Task: estimate the ωB97X-D3(BJ) result for the gas-phase protolysis Ti(N(CH3)2)4 + CH3OH → Ti(N(CH3)2)3(CH3O) + HN(CH3)2.
Answer: length of the reacting Ti–N bond in the first reactant 1.90 Å, MBO(Ti–N) for the reacting bond in the first reactant 0.96, q(Ti) (Hirshfeld, reactant 1) 0.51 e, d(H–O) of the reacting bond in the second reactant 0.96 Å and Mayer bond order in reactant 2 of the H–O bond involved in the reaction 0.98

Q: What does r2SCAN+rVV10 give for rutile-structured TiO₂ ((100) epi layer, fully strained to WO₂, sp. gr. C2, a, b, c directions of the ideal rutile cell) (remark: this method missed its lab check; one mode may be slightly unstable; r2SCAN+rVV10 missed a lab check of how strain shifts anatase's soft mode; undoped rutile TiO2 comes out much too soft)?
A: The ω_soft (E ∥ a) is 134 cm-1, the soft-mode frequency along the b axis is 129 cm-1, the wavenumber of the soft transverse optical phonon polarised along c is 195 cm-1, the fraction of the a-axis ionic permittivity due to the soft mode is 0.10, the Δε_soft/ε_ion along b is 0.25 and the soft-mode dielectric strength normalised to the sum over all polar phonons (E ∥ c) is 0.94.

Task: estimate the r2SCAN+rVV10 result for Ge:Hf₀.₅Zr₀.₅O₂, monoclinic P21/c, with Ge on 3.12% of cation sites and uncompensated V_O on 1.56% of O sites (σ = 0, single SQS configuration, Zr₁₆Hf₁₅GeO₆₃).
Answer: density (ρ) 7.800 g/cc and effective polar phonon frequency 347 cm-1

Task: estimate the PBE0-D3(BJ)//ωB97X-D3(BJ) result for dissociative electron ionisation of isolated V(O)H₃ to VH₃⁺ + O + 2e⁻ (cation rearranged) (remark: not checked against measurements).
Answer: 0 K thermochemical threshold energy 12.70 eV